formula & symmetry & theory & result \\
\hline
InHf & C2/m, No. 12 & r2SCAN meta-GGA & Bader volume averaged over Hf sites 19.3 Å³; Bader volume averaged over In sites 24.4 Å³ \\
PtLaBaTe$_3$ & Cmcm, No. 63 & r2SCAN+rVV10 & Bader volume averaged over Ba sites 28.0 Å³; Bader volume averaged over La sites 22.4 Å³; Bader volume averaged over Pt sites 26.7 Å³; Bader volume averaged over Te sites 39.1 Å³ \\
ZnRh$_2$Sr$_3$ & R$\bar{3}$c, No. 167 & r2SCAN meta-GGA & Bader volume averaged over Sr sites 22.1 Å³; Bader volume averaged over Rh sites 36.3 Å³; Bader volume averaged over Zn sites 27.2 Å³ \\
BiRh$_7$ & Fm$\bar{3}$m, No. 225 & r2SCAN meta-GGA & Bader volume averaged over Rh sites 14.7 Å³; Bader volume averaged over Bi sites 15.6 Å³ \\
BaMoOF4 & Pbcm & r2SCAN+U & Bader volume averaged over Ba sites 23.9 Å³; Bader volume averaged over Mo sites 10.5 Å³; Bader volume averaged over O sites 13.6 Å³; Bader volume averaged over F sites 14.1 Å³ \\
HfRu$_2$Si & Cmcm, No. 63 & r2SCAN meta-GGA & Bader volume averaged over Ru sites 17.8 Å³; Bader volume averaged over Hf sites 12.5 Å³; Bader volume averaged over Si sites 11.6 Å³ \\
ZnIrNiSc & Pmmm, No. 47 & r2SCAN meta-GGA & Bader volume averaged over Sc sites 9.3 Å³; Bader volume averaged over Ni sites 14.1 Å³; Bader volume averaged over Ir sites 20.9 Å³; Bader volume averaged over Zn sites 12.4 Å³ \\
C$_6$N$_2$Se$_2$S$_2$Cl$_2$ & P2$_1$/c, No. 14 & r2SCAN+rVV10 & Bader volume averaged over C sites 8.5 Å³; Bader volume averaged over N sites 13.8 Å³; Bader volume averaged over Se sites 24.3 Å³; Bader volume averaged over S sites 24.3 Å³; Bader volume averaged over Cl sites 26.1 Å³ \\